Task: estimate the PET-OMat-S (machine-learned potential) result for Ta$_4$SiC$_2$As (space group P-6m2, hexagonal) (remark: without LO-TO splitting).
Answer: highest Γ-point phonon frequency 631 cm⁻¹

Task: estimate the DFT-PBEsol result for BaTa$_2$As$_2$O$_{11}$ (space group R-3m, rhombohedral) (-1.2% biaxial strain in the (11-20) plane).
Answer: E(ε) − E(0) 2.048 meV per atom and half-trace of the in-plane stress tensor (compression negative) -1.793 GPa

Task: estimate the PBEsol+D3(BJ) result for CsNaSe (space group P4/nmm).
Answer: calculated lowest direct band-gap energy E$_{dir}$ 2.092 eV

Task: estimate the DFT-PBEsol result for Nb$_7$Ir (space group I4/mmm, tetragonal) (on the lattice of V7Ir).
Answer: lowest zone-center optical phonon frequency (negative if imaginary) 176.8 cm⁻¹

Task: estimate the MACE-MPA-0 (machine-learned potential) result for Ca2ZnSnN (space group P4/mmm).
Answer: Hill shear modulus 41.81 GPa, VRH-averaged elastic modulus E 101.7 GPa, elastic stiffness c11 93.20 GPa, elastic stiffness c12 23.01 GPa, elastic stiffness c13 39.58 GPa and elastic stiffness c33 179.4 GPa

Task: estimate the r²SCAN+rVV10 result for HgSnSe (space group Cmme, orthorhombic).
Answer: lowest zone-center optical phonon frequency (negative if imaginary) -48.62 cm⁻¹

Task: estimate the DFT-r2SCAN result for V$_3$Co$_6$Zn$_2$Ga (space group Immm, orthorhombic).
Answer: average bond length from Zn to its 8 closest atoms 2.469 angstrom

Task: estimate the HISS result for FrRbAg$_2$Te$_2$ (space group P-3m1, trigonal) (+1.12% shear strain between [11-20] and [1-100]) (remark: without LO-TO splitting).
Answer: highest Γ-point phonon frequency 132 cm⁻¹